Computed values

Hf-site Cu (CuHf) in ordered Hf0.5Zr0.5O2 in Cmmm was studied in HSE06 hybrid DFT (remark: this charge state isn't settled), where its minimum Cu–O interatomic distance in charge state +2 equals 1.86 Å, its Δr(Cu) from the lattice site, q = +2 equals 0.36 Å, its minimum Cu–O interatomic distance in charge state -1 equals 2.04 Å, its Δr(Cu) from the lattice site, q = -1 equals 0.00 Å, its minimum Cu–O interatomic distance in charge state -2 equals 2.06 Å and its Δr(Cu) from the lattice site, q = -2 equals 0.01 Å.